| crystal | system | theory | remark | result |
|---|---|---|---|---|
| amorphous In-Ga-Zn oxide (In:Ga:Zn = 3:1:2) | In atom (bonded to 5 O at 2.06 to 2.25 Å), defect-free, quenched sample 5 | r2SCAN | such values missed their lab check, which had only other elements; a learned potential made the glass; the sign means little, as η is near 1 | quadrupole coupling C_Q of ¹¹⁵In 262 MHz; field-gradient asymmetry η 0.94 |
| fluorinated m-HfO$_{2}$($\bar{1}$11), F areal density 18.3 × 10¹⁴ cm⁻² | ligand transfer F* + SOCl2 → Cl* + SOFCl, which hands Cl to a top Hf atom (originally bonded to 5 F and 3 O), 1.31 nm² cell | rev-vdW-DF2//r²SCAN+rVV10 | r2SCAN+rVV10 missed its lab check on barriers; a higher saddle may lie on the way; other bonds change too; the barrier may be largely the molecule's release from another site; the starting site has a lower form; the surface is metastable, as it has a lower form | activation barrier (from the adsorbed state) 0.72 eV; transition-state energy (relative to the separated reactants) 0.24 eV; reverse barrier (from the adsorbed products) 0.01 eV; overall barrier (largest rise from any state to a later one, desorption included) 0.93 eV |
| tetragonal (P42/nmc) HfO2 with Al on 12.5% of the cation sites and compensating vacancies on 3.12% of the O sites, with the dopants filling adjacent cation planes in turn, normal to the polar phase's b axis | stress-free, Hf28Al4O62 cell | PBEsol | not checked against measurements | shortest edge of the pseudocubic cell 5.005 Å; middle edge of the pseudocubic cell 5.044 Å; longest edge of the pseudocubic cell 5.103 Å |
| fcc Cu(111) / Pmmn Cu3Al(100) junction | listed from the bottom up, matched at 4:1 surface cells, strained by up to 1.1%, close-packed rows parallel | PBEsol | the same calculation in r2SCAN missed its lab check; an idealized interface | work of adhesion (between the lower Cu and the upper Cu3Al) 3.19 J/m² |
| gas-phase dissociative electron attachment e⁻ + AlMe(SiH3) → AlMe + SiH3⁻ | - | PBE0-D3(BJ)//ωB97X-D3(BJ) | not checked against measurements | thermochemical threshold energy at 0 K 0.28 eV |
| gaseous MoH2Cl2 | name: dichlorodihydridomolybdenum | binary-encounter-Bethe (BEB) theory on Hartree-Fock orbitals with an ωB97M-V threshold | not checked against measurements; Hartree-Fock's electronic state may differ from DFT's | peak total electron-impact ionization cross section 11.1 Å²; electron energy at the peak of the ionization cross section 72 eV |
| N dangling bond (backed by two Si) near the interface of Si$_{2}$N$_{2}$O on Si(001) | 4.6 Å into the amorphous Si2N2O from interface 1, total charge 0, reaction: N-H + H′2 → N-H′ + HH′ | RPBE | one path at one site in one model; not checked against measurements | reaction energy (final less initial state) 0.00 eV |
| HfO$_{2}$ with the monoclinic P21/c structure, Al acceptors on 6.25% of the cation sublattice, O-site vacancies (1.56%) providing charge compensation | clamped to the polar phase's (001) plane at +3% biaxial strain, in its own lowest orientation, one quasi-random Hf30Al2O63 cell | r²SCAN+rVV10 | - | mean Born effective charge of Al 3.30 e; mean Born effective charge of Hf 5.06 e; mean Born effective charge of O -2.51 e |